DFT results

PdCo2Pt (C2/m, monoclinic); DFT (LDA); net spin moment 1.04 μB/atom
In2GaAlSb2As2 (P1, triclinic), m/n superlattice, m = 2, n = 2; DFT-PBE; V/N 29.7 Å³/atom
Hf4H7O (P-43m, cubic); SevenNet-l3i5 (machine-learned potential); V/N 9.5 Å³/atom
Pt3Sb (I4/mmm, tetragonal); DFT-PBEsol; calculated bandgap energy 0.00 eV
HfNbO4 (P2_1, monoclinic); DFT-r2SCAN (remark: doubtful); average DOS within approximately ±0.4 eV of the Fermi level 0.405 states/eV per atom
CoNiSi4 (P4/mmm); DFT-PBEsol; average DOS within approximately ±0.4 eV of the Fermi level 0.194 states/eV per atom
Bi2SSe2, 2D form, bilayer, 180° twist, Se on top of Bi; PBE+D3(BJ); calculated bandgap energy 0.59 eV
Li2NbBiO6 (R-3), 1 + 1 superlattice; SevenNet-0 (machine-learned potential); V/N 11.8 Å³/atom